DFT results

We ran r2SCAN ΔSCF on r2SCAN+rVV10 geometries on a surface O atom (bonded to H and Si, and to Ga of the adsorbate; donating an H bond to O; level with the adsorbate-free surface's top heavy atom) beside intact adsorbed Ga(iPr)3 on hydroxylated α-cristobalite SiO2(101) (single silanols, 4.9 OH/nm²) (surface coverage 0.61 nm⁻²) (remark: its lab check passed, but had no case like this) and found that its core-level O 1s binding energy (from the vacuum level of the adsorbate-free surface, calibrated to one measured line) is 538.69 eV, its core-level O 1s binding-energy shift (relative to the substrate's own line) is 0.71 eV, its initial-state part of the O 1s shift (relative to the substrate's own line) is 0.68 eV and its final-state (screening) part of the O 1s shift (relative to the substrate's own line) is 0.03 eV.
We ran PBEsol ΔSCF on r2SCAN+rVV10 geometries on an O atom (bonded to Ru, and to Hf of the surface) of intact adsorbed RuO4 on fluorinated monoclinic HfO2(001), with 7.6 bridging F per nm² (coverage 0.95 per nm²) (remark: its lab check passed, but had no case like this; one of several forms of this termination; the surface is metastable, as it has a lower form; less sure, as electrons probably drifted into a level that the hole pulls down) and found that its core-level O 1s binding energy (from the vacuum level of the adsorbate-free surface, calibrated to one measured line) is 538.31 eV and its core-level O 1s binding-energy shift (relative to the substrate's own line) is 1.80 eV.